Computed values

5-layer stack of MoS2 in AbA BcB CbC AcA CaC stacking, sites lettered from the bottom, anions in capitals / r2SCAN+rVV10 (remark: not checked against measurements) / conduction band minimum at K relative to the top vacuum level: -4.387 eV / layer 1 contribution to the CBM (layers counted from the bottom): 0.00 % / layer 2 contribution to the CBM (layers counted from the bottom): 0.00 % / layer 3 contribution to the CBM (layers counted from the bottom): 0.00 % / layer 4 contribution to the CBM (layers counted from the bottom): 100 % / layer 5 contribution to the CBM (layers counted from the bottom): 0.00 %
5-layer stack of BN in Ab Ba Ac Cb Bc stacking, sites lettered from the bottom, anions in capitals / HSE06 on r2SCAN+rVV10 geometries (remark: not checked against measurements) / CBM energy at the M point referenced to the top-surface vacuum level: -0.991 eV / layer 1 contribution to the CBM (layers counted from the bottom): 1 % / layer 2 contribution to the CBM (layers counted from the bottom): 8 % / layer 3 contribution to the CBM (layers counted from the bottom): 23 % / layer 4 contribution to the CBM (layers counted from the bottom): 44 % / layer 5 contribution to the CBM (layers counted from the bottom): 24 %
5-layer WSe2 slab with the stacking sequence AbA-CaC-AbA-CaC-AbA, sites lettered from the bottom, anions in capitals / HSE06 on r2SCAN+rVV10 geometries (remark: not checked against measurements) / vacuum-aligned CBM at fractional position 0.56 along Γ→K (top-side vacuum reference): -3.617 eV / layer 1 contribution to the CBM (layers counted from the bottom): 8 % / layer 2 contribution to the CBM (layers counted from the bottom): 27 % / layer 3 contribution to the CBM (layers counted from the bottom): 29 % / layer 4 contribution to the CBM (layers counted from the bottom): 27 % / layer 5 contribution to the CBM (layers counted from the bottom): 8 %
a 5-layer stack of WS2 in AbA BcB AbA CaC AcA stacking, sites lettered from the bottom, anions in capitals / r2SCAN+rVV10 (remark: not checked against measurements) / vacuum-aligned CBM at fractional position 0.53 along Γ→K (top-side vacuum reference): -4.035 eV / layer 1 contribution to the CBM (layers counted from the bottom): 2 % / layer 2 contribution to the CBM (layers counted from the bottom): 8 % / layer 3 contribution to the CBM (layers counted from the bottom): 23 % / layer 4 contribution to the CBM (layers counted from the bottom): 43 % / layer 5 contribution to the CBM (layers counted from the bottom): 24 %